DFT results

monoclinic ZrTi5 (space group C2/c) by r2SCAN -> logarithmic volume derivative of the magnetic moment 5.00, bulk modulus under hydrostatic loading 99.5 GPa
Li2MgGeBr6 (space group R3) by r2SCAN+rVV10 -> heat of formation -1.34 eV/atom
tetragonal BaAuInSn2 (space group I4mm) by r2SCAN -> heat of formation -0.58 eV/atom
orthorhombic FeNiGaAl (space group Pmmm) by r2SCAN -> mean combined spin moment of each Fe atom and the polarization it induces 1.7 μB
hexagonal Bi2Ge2Te5 (space group P-3m1) by r2SCAN+rVV10 -> cell volume per atom 31.3 A^3/atom
orthorhombic YAlGe (space group Cmcm) by r2SCAN -> interband imaginary permittivity ε″ at 3 eV 18, interband imaginary permittivity ε″ at 5 eV 9.6
monoclinic Zr4PdPt3 (space group Pm) by r2SCAN -> absorptive part ε_2 of the interband dielectric function averaged from 800 to 2500 nm 33
rhombohedral La2TeS (space group R-3m) by r2SCAN+rVV10 -> bulk modulus B 71 GPa
CsCdHSe2 (space group Cmme) by r2SCAN+rVV10 -> ⟨V_Bader⟩(Cs) 37.6 Å3, ⟨V_Bader⟩(Cd) 20.9 Å3, ⟨V_Bader⟩(H) 4.9 Å3, ⟨V_Bader⟩(Se) 35.2 Å3
monoclinic Rb3Na2US6 (space group C2/m) by r2SCAN+rVV10 -> ⟨V_Bader⟩(Rb) 27.7 Å3, ⟨V_Bader⟩(Na) 9.6 Å3, ⟨V_Bader⟩(U) 17.3 Å3, ⟨V_Bader⟩(S) 35.1 Å3
LaSc2Te4 (space group Cmcm) by HSE06 -> computed band gap in the presence of spin-orbit coupling 0.00 eV
orthorhombic Fe5Ir (space group Cmmm) by r2SCAN -> width of the hyperbolic region 0.00 eV, absorptive part ε_2 of the interband dielectric function averaged from 800 to 2500 nm 34
Bi2NiRuO8 (space group Cmmm) by r2SCAN+U -> shear modulus 79.1 GPa, Young's modulus E 204 GPa, Poisson's ratio ν 0.29, mass density 8.01 g/cm^3, bulk modulus under hydrostatic loading 157 GPa, A_U 1.5
tetragonal CuGa4AlTe8 (space group P-42m) by r2SCAN+rVV10 -> m_h* (ab plane) 0.52 m₀, hole effective mass along the c axis 2.0 m₀
tetragonal MgPt6In (space group P4/mmm) by r2SCAN -> unscreened Drude plasma energy 5.47 eV, lowest principal unscreened plasma frequency 5.34 eV, position of the lowest plasmon resonance 23.08 eV, solar absorptance of an opaque sample 35 %, visible light transmission (VLT) through a 10 nm film 13 %, width of the hyperbolic region 0.00 eV
monoclinic PdSnS4 (space group P2/m) by r2SCAN+rVV10 -> 4d orbital population per Pd atom (occupied states) 8.5, mean energy of the filled palladium 4d states measured from the valence band edge -4.19 eV, 5s orbital population per Sn atom (occupied states) 1.2, mean energy of the filled tin 5s states measured from the valence band edge -8.09 eV, 5p orbital population per Sn atom (occupied states) 2.0, 3p orbital population per S atom (occupied states) 4.4